First-principles data

| compound | system | method | remark | wave number (harmonic) [cm^-1] |
|---|---|---|---|---|
| α-cristobalite SiO2(101) with 4.9 single silanols per nm² | band of the O-H stretch of OH bonded to Si (the lower in wavenumber of 2 such; one mode per cell) at the reacting site after the step O-H* + SiH2I2 → O-SiH2I* + HI, 1.6 nm² cell | PBEsol | such values missed their lab check in r2SCAN+rVV10; the product may have lower forms | 3508 |